| compound | symmetry | case | method | remark | surface energy [J m-2] |
|---|---|---|---|---|---|
| tetragonal Ca₅GaZn₄ (101) surface | No. 123 | 7.1 Å thick layer | hybrid DFT (HSE06) | doubtful: it includes the strain energy of another functional's geometry | 0.83 |
| monoclinic Nb₂O₆Y (010) surface | No. 12 | 3.8 Å thick layer | DFT (PBEsol) | - | 0.75 |
| SrAuAs | P-6m2 | (11-20) surface, 4.4 Å film | hybrid DFT (HSE06) | doubtful: it includes the strain energy of another functional's geometry | 0.77 |
| Sc2ZnGa | Fm-3m | (110) surface, 11.7 Å film | HISS | doubtful: it includes the strain energy of another functional's geometry | 1.44 |
| cubic BiPu (110) surface | No. 225 | 6.7 Å thick layer | DFT (PBEsol) | not the ground state | 1.01 |
| tetragonal CaS₂Y (110) surface | No. 123 | 11.0 Å thick layer | DFT (r2SCAN) | - | 0.62 |
| tetragonal GaInSrZn₂ (100) surface | No. 107 | 8.8 Å thick layer | DFT (LDA) | doubtful: it includes the strain energy of another functional's geometry | 1.16 |
| MgSc2Au4In | R-3m | (11-20) surface, 7.0 Å film | SOGGA | doubtful: it includes the strain energy of another functional's geometry | 1.24 |
| Nb2WMo8 | C2/m | (001) surface, 6.8 Å film | hybrid DFT (HSE06) | doubtful: it includes the strain energy of another functional's geometry | 3.48 |
| tetragonal MoO₆V₂ (001) surface | No. 136 | 8.2 Å thick layer | DFT (r2SCAN) | - | 1.26 |
| MgCdTe2 | Pmc21 | (110) surface, 15.8 Å film | DFT (PBEsol) | - | 0.29 |
| InBN2 | I-42d | (110) surface, 9.5 Å film | DFT (PBEsol) | - | 1.34 |
| tetragonal Hf₄N₄Ta (101) surface | No. 87 | 11.4 Å thick layer | r2SCAN+SOC | doubtful: it includes the strain energy of another functional's geometry | 2.59 |
| orthorhombic Ca₃CuRh (001) surface | No. 59 | 12.9 Å thick layer | DFT (PBEsol) | - | 0.66 |
| orthorhombic AgScSeSrTe₂ (110) surface | No. 63 | 8.1 Å thick layer | r2SCAN+D3(BJ)-ATM | - | 0.65 |
| CaInO2Cl | C2/m | (100) surface, 5.4 Å film | DFT (LDA) | doubtful: it includes the strain energy of another functional's geometry | 0.90 |
| tetragonal HfIr₂Sc (110) surface | No. 123 | 11.0 Å thick layer | HISS | doubtful: it includes the strain energy of another functional's geometry | 2.28 |
| tetragonal Al₄As₃GaP₂ (100) surface | No. 119 | 4.0 Å thick layer | r2SCAN+rVV10 | doubtful: it includes the strain energy of another functional's geometry | 0.82 |
| orthorhombic AlCo₃Mn₂ (010) surface | No. 65 | 11.9 Å thick layer | HISS | doubtful: it includes the strain energy of another functional's geometry | 1.34 |
| monoclinic SeTeZn₂ (010) surface | No. 8 | 10.4 Å thick layer | DFT (PBEsol) | - | 0.35 |
| Ba4N2HBr | R-3m | (11-20) surface, 10.0 Å film | PET-OMAD-S (machine-learned potential) | - | 0.47 |
| monoclinic O₈Sc₂V₃ (100) surface | No. 12 | 14.9 Å thick layer | DFT (r2SCAN) | - | 1.69 |
| beta-CN₂Sr (101̄0) surface | - | 5.7 Å thick layer | r2SCAN+SOC | doubtful: it includes the strain energy of another functional's geometry | 1.09 |
| tetragonal Cd₂Hg₂S₅Zn (100) surface | No. 119 | 8.1 Å thick layer | DFT (PBEsol) | - | 0.35 |
| monoclinic Ir₆MnTi₅ (001) surface | No. 10 | 13.2 Å thick layer | DFT (PBEsol) | not the ground state | 2.19 |
| rhombohedral Ag₃Ga₃Mg (112̄0) surface | No. 166 | 8.3 Å thick layer | PET-OMAD-S (machine-learned potential) | - | 0.87 |
| orthorhombic AlAs₅Ga₄ (100) surface | No. 44 | 6.0 Å thick layer | optB88-vdW | doubtful: it includes the strain energy of another functional's geometry | 0.81 |
| orthorhombic AuBa₂Cu (010) surface | No. 38 | 11.3 Å thick layer | DFT (PBEsol) | - | 0.62 |
| orthorhombic InLaPo₂ (110) surface | No. 38 | 9.7 Å thick layer | DFT (PBEsol) | - | 0.45 |
| rhombohedral Co₂Cu₃Ni₂ (101̄1) surface | No. 166 | 8.5 Å thick layer | EAM (force field) | - | 1.90 |
| Nb2Pt | I4/mcm | (101) surface, 10.0 Å film | MACE-MPA-0 (machine-learned potential) | - | 2.02 |
| WRh2 | I41/amd | (001) surface, 22.9 Å film | DFT (r2SCAN) | - | 3.35 |